| crystal | space group | theory | result | experiment |
|---|---|---|---|---|
| TlPbSe2 (thallium lead selenide) | I-42m | r2SCAN | theoretical density 8.30 g/cc; energy relative to competing phases 99 meV atom⁻¹; E_coh per atom 2.92 eV atom⁻¹ | - |
| NaAsTe2 | R-3m | r²SCAN+rVV10 | theoretical density 5.21 g/cc; E_coh per atom 2.71 eV atom⁻¹ | - |
| CaPtGe (calcium platinum germanide) | P-6m2 | PBEsol | theoretical density 8.39 g/cc; DOS at the Fermi level 0.47 per eV per atom | - |
| K2Zn6O7 (potassium zinc oxide) | C2/m | r2SCAN | theoretical density 4.60 g/cc; energy relative to competing phases 67 meV atom⁻¹; E_coh per atom 3.57 eV atom⁻¹ | - |
| Cs2HfBrCl5 | Cm | r2SCAN | theoretical density 4.02 g/cc; energy relative to competing phases 15 meV atom⁻¹; E_coh per atom 3.99 eV atom⁻¹ | - |
| BaCu2Se2 (barium copper selenide) | Pnma | r2SCAN | theoretical density 6.47 g/cc; energy relative to competing phases 1 meV atom⁻¹; E_coh per atom 4.03 eV atom⁻¹ | - |
| CuTlGa3 intermetallic | P4/nmm | r2SCAN | theoretical density 7.95 g/cc; energy relative to competing phases 73 meV atom⁻¹; E_coh per atom 2.89 eV atom⁻¹; DOS at the Fermi level 0.38 per eV per atom | - |
| CsMnBr4 (cesium manganese bromide) | P4/mbm | r²SCAN+U+rVV10 | theoretical density 3.89 g/cc; energy relative to competing phases 151 meV atom⁻¹ | - |
| ScLi3GeO5 | P1 | r²SCAN+rVV10 | theoretical density 3.27 g/cc; energy relative to competing phases 126 meV atom⁻¹; E_coh per atom 5.24 eV atom⁻¹ | - |
| TlTaO3 (thallium tantalum oxide) | Pm-3m | r2SCAN | theoretical density 10.88 g/cc; E_coh per atom 6.09 eV atom⁻¹ | - |
| KNbSe2 (potassium niobium selenide) | P6_3/mmc | r²SCAN+rVV10 | theoretical density 5.33 g/cc; energy relative to competing phases 7 meV atom⁻¹; E_coh per atom 4.47 eV atom⁻¹ | - |
| Zr2N2Se | P63/mmc | r²SCAN+rVV10 | theoretical density 6.31 g/cc; energy relative to competing phases -161 meV atom⁻¹ | - |
| ordered In0.5Al0.5P | Pmc2_1 | r2SCAN | theoretical density 3.68 g/cc; energy relative to competing phases 11 meV atom⁻¹; E_coh per atom 3.74 eV atom⁻¹ | - |
| RbSrVO4 | Cmcm | r2SCAN | theoretical density 3.98 g/cc; energy relative to competing phases 42 meV atom⁻¹; E_coh per atom 5.47 eV atom⁻¹ | - |
| PbPtTe (lead platinum telluride) | P2_13 | r²SCAN+rVV10 | theoretical density 12.05 g/cc; energy relative to competing phases -26 meV atom⁻¹; E_coh per atom 4.33 eV atom⁻¹; DOS at the Fermi level 0.18 per eV per atom | - |
| Ge4Si | I41/a | r²SCAN+rVV10 | theoretical density 4.81 g/cc; energy relative to competing phases 5 meV atom⁻¹; E_coh per atom 4.21 eV atom⁻¹ | - |
| K4B5N5F4 | Pc | r2SCAN | theoretical density 2.37 g/cc; energy relative to competing phases 49 meV atom⁻¹; E_coh per atom 5.45 eV atom⁻¹ | - |
| CaIn7Sn | Fmm2 | PBEsol | theoretical density 6.92 g/cc; DOS at the Fermi level 0.50 per eV per atom | - |
| BaMgGe (barium magnesium germanide) | P4/nmm | r²SCAN+rVV10 | theoretical density 4.58 g/cc; E_coh per atom 3.36 eV atom⁻¹; DOS at the Fermi level 0.079 per eV per atom | density = 4.56 g/cm³ (anti-PbFCl type, from cell volume, X-ray) |
| LiGdCoH6 | F-43m | r2SCAN | theoretical density 5.08 g/cc; energy relative to competing phases -9 meV atom⁻¹; E_coh per atom 3.19 eV atom⁻¹; DOS at the Fermi level 0.11 per eV per atom | - |
| K2Sn2SbAs | Pmc21 | r2SCAN | theoretical density 4.15 g/cc; energy relative to competing phases 12 meV atom⁻¹; E_coh per atom 2.73 eV atom⁻¹ | - |
| ZnBe3Te4 | P-4m2 | r2SCAN | theoretical density 5.20 g/cc; energy relative to competing phases 15 meV atom⁻¹; E_coh per atom 3.22 eV atom⁻¹ | - |
| CaZn2N2 (calcium zinc nitride) | P-3m1 | r2SCAN | theoretical density 5.39 g/cc; energy relative to competing phases -96 meV atom⁻¹; E_coh per atom 3.47 eV atom⁻¹ | - |
| TbHg3 | P63/mmc | r2SCAN | theoretical density 13.52 g/cc; energy relative to competing phases -45 meV atom⁻¹; DOS at the Fermi level 0.50 per eV per atom | - |